First-principles data

Within r²SCAN+U, rhombohedral Zn3CoFe8O16 (No. 160) is found to have an elastic shear modulus of 74 GPa and a Young's modulus E of 196 GPa.
Within DFT-r2SCAN, orthorhombic PrTiN2 (No. 59) is found to have an elastic shear modulus of 97 GPa and a Young's modulus E of 245 GPa.